Computed values

formula	symmetry	system	method	mean density of states in a window of roughly ±0.2 eV centred on EF [states/eV per atom]
zinc-blende GaBi	F-43m	-	PBE	0.121
Ti3NiSi4 (titanium nickel silicide)	Pm, no. 6	uniaxial strain ε = -1.5% along [001]	PBEsol	0.515